Computed values

crystal; system; method; remark; ¹⁴N Fermi contact hyperfine constant [MHz]; dipolar hyperfine coupling T of ¹⁴N (A∥ = A_iso + 2T) [MHz]
2H-aluminium nitride; pair made of Ge replacing Al and Ga replacing Al, charge 0, spin 1/2, about Cs symmetry, nucleus: N with 3 Al at 1.86 to 1.89 Å and 1 Ge at 1.99 Å, 1.99 Å from the atom with the most spin; r2SCAN on HSE06 geometries; "this charge is never the stable one; in a test radical the isotropic part was over 25% off the all-electron value"; 74.6; 5.68